formula & system & method & remark & result \\
\hline
neutral Co atom interacting with a neutral Zn atom in vacuum & lab energies for Co on stationary Zn, classical scattering off the repulsive wall of the lowest electronic state found & scalar-relativistic r2SCAN & not checked against measurements & nuclear stopping cross section (at 190 eV) 327 eV Å²; nuclear stopping cross section (at 570 eV) 609 eV Å²; nuclear stopping cross section (at 1901 eV) 1060 eV Å²; nuclear stopping cross section (at 5704 eV) 1650 eV Å² \\
neutral V atom interacting with a neutral Zr atom in vacuum & lab energies for Zr on stationary V, classical scattering off the repulsive wall of the lowest electronic state found & scalar-relativistic r2SCAN & not checked against measurements & nuclear stopping cross section (at 279 eV) 477 eV Å²; nuclear stopping cross section (at 837 eV) 919 eV Å²; nuclear stopping cross section (at 2791 eV) 1690 eV Å²; nuclear stopping cross section (at 8372 eV) 2540 eV Å² \\
neutral Al atom interacting with a neutral Pd atom in vacuum & lab energies for Al on stationary Pd, classical scattering off the repulsive wall of the lowest electronic state found & scalar-relativistic r2SCAN & not checked against measurements & nuclear stopping cross section (at 125 eV) 145 eV Å²; nuclear stopping cross section (at 376 eV) 268 eV Å²; nuclear stopping cross section (at 1254 eV) 446 eV Å²; nuclear stopping cross section (at 3761 eV) 641 eV Å² \\
an isolated pair of neutral K and Ga atoms & lowest electronic state found, classical scattering by the repulsive part of the potential, Ga striking K at rest, by laboratory energy & scalar-relativistic r2SCAN & not checked against measurements & nuclear stopping cross section (at 278 eV) 468 eV Å²; nuclear stopping cross section (at 835 eV) 798 eV Å²; nuclear stopping cross section (at 2783 eV) 1340 eV Å²; nuclear stopping cross section (at 8350 eV) 1990 eV Å² \\
neutral N atom interacting with a neutral Cr atom in vacuum & lab energies for Cr on stationary N, classical scattering off the repulsive wall of the lowest electronic state found & scalar-relativistic r2SCAN & not checked against measurements & nuclear stopping cross section (at 471 eV) 296 eV Å²; nuclear stopping cross section (at 1414 eV) 535 eV Å²; nuclear stopping cross section (at 4712 eV) 843 eV Å²; nuclear stopping cross section (at 14136 eV) 1030 eV Å² \\
neutral P atom interacting with a neutral Sn atom in vacuum & lab energies for P on stationary Sn, classical scattering off the repulsive wall of the lowest electronic state found & scalar-relativistic r2SCAN & not checked against measurements & nuclear stopping cross section (at 126 eV) 166 eV Å²; nuclear stopping cross section (at 378 eV) 300 eV Å²; nuclear stopping cross section (at 1261 eV) 526 eV Å²; nuclear stopping cross section (at 3783 eV) 755 eV Å² \\
an isolated pair of neutral F and Sc atoms & lowest electronic state found, classical scattering by the repulsive part of the potential, Sc striking F at rest, by laboratory energy & scalar-relativistic r2SCAN & not checked against measurements & nuclear stopping cross section (at 337 eV) 307 eV Å²; nuclear stopping cross section (at 1010 eV) 534 eV Å²; nuclear stopping cross section (at 3366 eV) 860 eV Å²; nuclear stopping cross section (at 10099 eV) 1050 eV Å² \\
neutral O atom interacting with a neutral Mn atom in vacuum & lab energies for O on stationary Mn, classical scattering off the repulsive wall of the lowest electronic state found & scalar-relativistic r2SCAN & not checked against measurements & nuclear stopping cross section (at 129 eV) 87.8 eV Å²; nuclear stopping cross section (at 387 eV) 157 eV Å²; nuclear stopping cross section (at 1291 eV) 263 eV Å²; nuclear stopping cross section (at 3874 eV) 334 eV Å² \\
an isolated pair of neutral B and Sc atoms & lowest electronic state found, classical scattering by the repulsive part of the potential, Sc striking B at rest, by laboratory energy & scalar-relativistic r2SCAN & not checked against measurements & nuclear stopping cross section (at 516 eV) 303 eV Å²; nuclear stopping cross section (at 1548 eV) 495 eV Å²; nuclear stopping cross section (at 5159 eV) 668 eV Å²; nuclear stopping cross section (at 15476 eV) 770 eV Å² \\
neutral P atom interacting with a neutral Cs atom in vacuum & lab energies for Cs on stationary P, classical scattering off the repulsive wall of the lowest electronic state found & scalar-relativistic r2SCAN & not checked against measurements & nuclear stopping cross section (at 529 eV) 767 eV Å²; nuclear stopping cross section (at 1587 eV) 1340 eV Å²; nuclear stopping cross section (at 5291 eV) 2170 eV Å²; nuclear stopping cross section (at 15873 eV) 3080 eV Å² \\
neutral H atom interacting with a neutral C atom in vacuum & lab energies for H on stationary C, classical scattering off the repulsive wall of the lowest electronic state found & scalar-relativistic r2SCAN & not checked against measurements & nuclear stopping cross section (at 108 eV) 5.78 eV Å²; nuclear stopping cross section (at 325 eV) 5.94 eV Å²; nuclear stopping cross section (at 1084 eV) 4.32 eV Å² \\
neutral Mn atom interacting with a neutral Hf atom in vacuum & lab energies for Hf on stationary Mn, classical scattering off the repulsive wall of the lowest electronic state found & scalar-relativistic r2SCAN & not checked against measurements & nuclear stopping cross section (at 425 eV) 578 eV Å²; nuclear stopping cross section (at 1275 eV) 1160 eV Å²; nuclear stopping cross section (at 4249 eV) 2280 eV Å²; nuclear stopping cross section (at 12747 eV) 3770 eV Å² \\
neutral Ti atom interacting with a neutral As atom in vacuum & lab energies for As on stationary Ti, classical scattering off the repulsive wall of the lowest electronic state found & scalar-relativistic r2SCAN & not checked against measurements & nuclear stopping cross section (at 257 eV) 463 eV Å²; nuclear stopping cross section (at 770 eV) 841 eV Å²; nuclear stopping cross section (at 2565 eV) 1400 eV Å²; nuclear stopping cross section (at 7696 eV) 2110 eV Å² \\
neutral Ar atom interacting with a neutral Ba atom in vacuum & lab energies for Ar on stationary Ba, classical scattering off the repulsive wall of the lowest electronic state found & scalar-relativistic r2SCAN & not checked against measurements & nuclear stopping cross section (at 129 eV) 232 eV Å²; nuclear stopping cross section (at 387 eV) 403 eV Å²; nuclear stopping cross section (at 1291 eV) 649 eV Å²; nuclear stopping cross section (at 3873 eV) 949 eV Å² \\
neutral Si atom interacting with a neutral Zr atom in vacuum & lab energies for Zr on stationary Si, classical scattering off the repulsive wall of the lowest electronic state found & scalar-relativistic r2SCAN & not checked against measurements & nuclear stopping cross section (at 425 eV) 590 eV Å²; nuclear stopping cross section (at 1274 eV) 1040 eV Å²; nuclear stopping cross section (at 4248 eV) 1650 eV Å²; nuclear stopping cross section (at 12744 eV) 2350 eV Å² \\
neutral W atom interacting with a neutral Tl atom in vacuum & lab energies for W on stationary Tl, classical scattering off the repulsive wall of the lowest electronic state found & scalar-relativistic r2SCAN & not checked against measurements & nuclear stopping cross section (at 190 eV) 560 eV Å²; nuclear stopping cross section (at 570 eV) 1090 eV Å²; nuclear stopping cross section (at 1900 eV) 2160 eV Å²; nuclear stopping cross section (at 5699 eV) 3780 eV Å² \\
neutral H atom interacting with a neutral Rb atom in vacuum & lab energies for H on stationary Rb, classical scattering off the repulsive wall of the lowest electronic state found & scalar-relativistic r2SCAN & not checked against measurements & nuclear stopping cross section (at 101 eV) 2.53 eV Å²; nuclear stopping cross section (at 304 eV) 3.20 eV Å²; nuclear stopping cross section (at 1012 eV) 3.52 eV Å²; nuclear stopping cross section (at 3035 eV) 3.35 eV Å² \\
neutral H atom interacting with a neutral Sn atom in vacuum & lab energies for Sn on stationary H, classical scattering off the repulsive wall of the lowest electronic state found & scalar-relativistic r2SCAN & not checked against measurements & nuclear stopping cross section (at 11877 eV) 227 eV Å²; nuclear stopping cross section (at 35630 eV) 321 eV Å²; nuclear stopping cross section (at 118768 eV) 396 eV Å²; nuclear stopping cross section (at 356304 eV) 381 eV Å² \\
neutral Al atom interacting with a neutral Fe atom in vacuum & lab energies for Fe on stationary Al, classical scattering off the repulsive wall of the lowest electronic state found & scalar-relativistic r2SCAN & not checked against measurements & nuclear stopping cross section (at 307 eV) 387 eV Å²; nuclear stopping cross section (at 921 eV) 689 eV Å²; nuclear stopping cross section (at 3070 eV) 1080 eV Å²; nuclear stopping cross section (at 9209 eV) 1470 eV Å² \\
neutral Mo atom interacting with a neutral Os atom in vacuum & lab energies for Os on stationary Mo, classical scattering off the repulsive wall of the lowest electronic state found & scalar-relativistic r2SCAN & not checked against measurements & nuclear stopping cross section (at 298 eV) 629 eV Å²; nuclear stopping cross section (at 895 eV) 1290 eV Å²; nuclear stopping cross section (at 2983 eV) 2590 eV Å²; nuclear stopping cross section (at 8948 eV) 4360 eV Å² \\
neutral B atom interacting with a neutral Zr atom in vacuum & lab energies for Zr on stationary B, classical scattering off the repulsive wall of the lowest electronic state found & scalar-relativistic r2SCAN & not checked against measurements & nuclear stopping cross section (at 944 eV) 427 eV Å²; nuclear stopping cross section (at 2832 eV) 721 eV Å²; nuclear stopping cross section (at 9439 eV) 1080 eV Å²; nuclear stopping cross section (at 28317 eV) 1350 eV Å² \\
neutral H atom interacting with a neutral Zr atom in vacuum & lab energies for Zr on stationary H, classical scattering off the repulsive wall of the lowest electronic state found & scalar-relativistic r2SCAN & not checked against measurements & nuclear stopping cross section (at 9150 eV) 219 eV Å²; nuclear stopping cross section (at 27450 eV) 297 eV Å²; nuclear stopping cross section (at 91500 eV) 325 eV Å²; nuclear stopping cross section (at 274500 eV) 308 eV Å² \\
neutral Rb atom interacting with a neutral Xe atom in vacuum & lab energies for Rb on stationary Xe, classical scattering off the repulsive wall of the lowest electronic state found & scalar-relativistic r2SCAN & not checked against measurements & nuclear stopping cross section (at 165 eV) 489 eV Å²; nuclear stopping cross section (at 495 eV) 852 eV Å²; nuclear stopping cross section (at 1651 eV) 1490 eV Å²; nuclear stopping cross section (at 4953 eV) 2340 eV Å² \\
an isolated pair of neutral Ti and Pt atoms & lowest electronic state found, classical scattering by the repulsive part of the potential, Ti striking Pt at rest, by laboratory energy & scalar-relativistic r2SCAN & not checked against measurements & nuclear stopping cross section (at 125 eV) 162 eV Å²; nuclear stopping cross section (at 374 eV) 318 eV Å²; nuclear stopping cross section (at 1245 eV) 609 eV Å²; nuclear stopping cross section (at 3736 eV) 986 eV Å² \\
an isolated pair of neutral Ge and Tl atoms & lowest electronic state found, classical scattering by the repulsive part of the potential, Ge striking Tl at rest, by laboratory energy & scalar-relativistic r2SCAN & not checked against measurements & nuclear stopping cross section (at 136 eV) 255 eV Å²; nuclear stopping cross section (at 407 eV) 501 eV Å²; nuclear stopping cross section (at 1355 eV) 951 eV Å²; nuclear stopping cross section (at 4066 eV) 1570 eV Å² \\
neutral Br atom interacting with a neutral Lu atom in vacuum & lab energies for Lu on stationary Br, classical scattering off the repulsive wall of the lowest electronic state found & scalar-relativistic r2SCAN & not checked against measurements & nuclear stopping cross section (at 319 eV) 674 eV Å²; nuclear stopping cross section (at 957 eV) 1270 eV Å²; nuclear stopping cross section (at 3190 eV) 2370 eV Å²; nuclear stopping cross section (at 9569 eV) 3970 eV Å² \\
neutral Ca atom interacting with a neutral Kr atom in vacuum & lab energies for Kr on stationary Ca, classical scattering off the repulsive wall of the lowest electronic state found & scalar-relativistic r2SCAN & not checked against measurements & nuclear stopping cross section (at 309 eV) 605 eV Å²; nuclear stopping cross section (at 927 eV) 1030 eV Å²; nuclear stopping cross section (at 3091 eV) 1640 eV Å²; nuclear stopping cross section (at 9273 eV) 2380 eV Å² \\
an isolated pair of neutral V and Br atoms & lowest electronic state found, classical scattering by the repulsive part of the potential, V striking Br at rest, by laboratory energy & scalar-relativistic r2SCAN & not checked against measurements & nuclear stopping cross section (at 164 eV) 308 eV Å²; nuclear stopping cross section (at 491 eV) 564 eV Å²; nuclear stopping cross section (at 1638 eV) 954 eV Å²; nuclear stopping cross section (at 4913 eV) 1410 eV Å² \\
neutral Se atom interacting with a neutral Br atom in vacuum & lab energies for Br on stationary Se, classical scattering off the repulsive wall of the lowest electronic state found & scalar-relativistic r2SCAN & not checked against measurements & nuclear stopping cross section (at 201 eV) 438 eV Å²; nuclear stopping cross section (at 604 eV) 799 eV Å²; nuclear stopping cross section (at 2012 eV) 1440 eV Å²; nuclear stopping cross section (at 6035 eV) 2260 eV Å² \\
neutral Mn atom interacting with a neutral Zr atom in vacuum & lab energies for Zr on stationary Mn, classical scattering off the repulsive wall of the lowest electronic state found & scalar-relativistic r2SCAN & not checked against measurements & nuclear stopping cross section (at 266 eV) 441 eV Å²; nuclear stopping cross section (at 798 eV) 871 eV Å²; nuclear stopping cross section (at 2660 eV) 1670 eV Å²; nuclear stopping cross section (at 7981 eV) 2570 eV Å² \\
an isolated pair of neutral Fe and Bi atoms & lowest electronic state found, classical scattering by the repulsive part of the potential, Bi striking Fe at rest, by laboratory energy & scalar-relativistic r2SCAN & not checked against measurements & nuclear stopping cross section (at 474 eV) 765 eV Å²; nuclear stopping cross section (at 1423 eV) 1450 eV Å²; nuclear stopping cross section (at 4742 eV) 2660 eV Å²; nuclear stopping cross section (at 14226 eV) 4390 eV Å² \\
neutral Pb atom interacting with a neutral Bi atom in vacuum & lab energies for Pb on stationary Bi, classical scattering off the repulsive wall of the lowest electronic state found & scalar-relativistic r2SCAN & not checked against measurements & nuclear stopping cross section (at 199 eV) 642 eV Å²; nuclear stopping cross section (at 597 eV) 1290 eV Å²; nuclear stopping cross section (at 1991 eV) 2580 eV Å²; nuclear stopping cross section (at 5974 eV) 4420 eV Å² \\